First-principles data

crystal & space group & case & functional & remark & result & experiment \\
\hline
C1 Cr1 N2 Ta2 & P-6m2 & in the unit cell of Ta2WCN2 & PBE & doubtful & density of states within about 0.2 eV of the Fermi energy 0.488 states/eV per atom & - \\
simple cubic antimony & - & - & PET-OMAD-S (machine-learned potential) & - & G_VRH 30.74 GPa; polycrystalline Young's modulus (Hill) 79.12 GPa; C11 144.9 GPa; C12 20.36 GPa; C44 18.35 GPa & Sb (A7, R-3m): shear modulus = 20.7 GPa; Sb (R-3m): Young's modulus = 77.47 GPa \\
Bi1 Ga2 In1 O6 & R3 & - & LDA & - & hole conductivity effective mass (directional harmonic mean) 1.711 mₑ & - \\
As1 Ga2 P1 & P-4m2 & applied [110]–[001] shear of +1.5% & GLLB-SC & - & theoretical smallest direct gap 1.456 eV & GaP0.5As0.5 (alloy, F-43m): smallest direct gap = 2.04 eV (polycrystal, 1e+17 carriers per cm³, 300 K, electroreflectance) \\
Cd1 Mg1 O4 Zn2 & Amm2 & uniaxial strain ∥ [010]: +1.6% & PBEsol & - & unit-cell edge length a 3.296 angstrom; lattice parameter b 7.980 angstrom; cell parameter along the c axis 8.243 angstrom; mass per unit volume 5.077 g cm⁻³; mean nearest-neighbour (NN) spacing 1.991 angstrom; shortest Cd–neighbor distance in the first coordination shell 2.124 angstrom & - \\
Au1 Mg5 & R32 & - & MACE-MPA-0 (machine-learned potential) & - & E_form -0.19 eV per atom & - \\
Co1 Fe1 Ni2 & Pmmm & - & PBEsol & not the ground state & E_form 0.09 eV per atom & - \\
Ag1 Au1 Mg1 Sn1 & F-43m & under an applied pressure of 1.5 GPa & PBE & - & theoretical bandgap 0.00 eV & - \\
Co3 Rh1 & P-6m2 & - & PET-OMat-S (machine-learned potential) & - & cell volume per atom 11.8 A^3/atom & - \\
Al1 Au1 Cu2 & Fm-3m & under an applied pressure of 2.5 GPa & PBE & - & lowest Γ-point phonon frequency excluding acoustic modes (imaginary reported as negative) 150.2 cm⁻¹ & - \\
zinc-blende manganese mononitride & - & - & PBEsol & - & mean Fermi velocity ⟨vF⟩ 1.427 10⁵ m/s & - \\
Ag1 Cs6 Cu1 O2 & P-6m2 & - & r2SCAN & - & cell volume per atom 40.1 A^3/atom & - \\
Hf1 N2 Ti1 & P4/mmm & - & r2SCAN+rVV10 & - & E_form -2.04 eV per atom & - \\
Bi2 Si1 Zn1 & P4/mmm & - & PBEsol & - & density of states within about 0.2 eV of the Fermi energy 0.491 states/eV per atom & - \\
Al12 Nb1 Ta2 Ti1 & Pmmm & - & PBE & - & unit-cell edge length a 3.850 angstrom; lattice parameter b 7.703 angstrom; cell parameter along the c axis 8.609 angstrom; mass per unit volume 5.375 g cm⁻³; mean nearest-neighbour (NN) spacing 2.720 angstrom; shortest Ti–neighbor distance in the first coordination shell 2.707 angstrom & - \\
O6 Pb1 Sn2 Sr1 & I-42m & - & SevenNet-l3i5 (machine-learned potential) & - & E_form -1.80 eV per atom & - \\